DFT results

crystal & case & theory & shortest Si-Cu distance [Å] & Bader charge of the Si solute [e] & expansion normal to the boundary, relative to the clean one [Å] \\
\hline
silicon at the symmetric [1$\bar{1}$0] tilt boundary Σ3 (112) of fcc copper & substituting for Cu, 3.19 solute atoms per nm² & r²SCAN & 2.40 & 0.15 & 0.10 \\